Computed values

MgGaAsO (Pca21) / MACE-MPA-0 (machine-learned potential) / bulk modulus: 69 GPa
TaMoW2 (Fm-3m) / SevenNet-0 (machine-learned potential) / bulk modulus: 268 GPa
zinc-blende AlAs, at 1.5 GPa / GGA-PBEsol / bulk modulus: 79 GPa [experimental value: AlAs (zincblende, F-43m) at ambient pressure: bulk modulus = 77 GPa]
Al3P2As (Cm) / MACE-MPA-0 (machine-learned potential) / bulk modulus: 93 GPa
ScCuGa2 (R-3m) / PET-MAD-S 1.6 (machine-learned potential) / bulk modulus: 88 GPa
Cr3MnSn2 (P4mm) / vdW-DF2 / bulk modulus: 140 GPa
Ti2TaMo3 (P4mm) / PET-OMat-S (machine-learned potential) / bulk modulus: 173 GPa
AgIn2Sn (Cm) / PET-OMAD-S (machine-learned potential) / bulk modulus: 52 GPa
BaLaMg2 (P4/mmm) / GGA-PBEsol / bulk modulus: 26 GPa
SrCaBr2 (R-3m) / HSE06 hybrid DFT / bulk modulus: 7 GPa
Zn3Se2Te (Pmm2) / PET-OMat-S (machine-learned potential) / bulk modulus: 50 GPa
Sr2Mg3O5 (Immm) / r2SCAN meta-GGA / bulk modulus: 115 GPa
In4Al2NP5 (Pm) / MACE-MPA-0 (machine-learned potential) / bulk modulus: 83 GPa
HfPtSi (F-43m) / MACE-MPA-0 (machine-learned potential) / bulk modulus: 188 GPa
Al3BAs3Sb (P3m1) / GGA-PBEsol / bulk modulus: 70 GPa
Zn2Cd3S2Te3 (Imm2) / Stillinger-Weber (force field) / bulk modulus: 56 GPa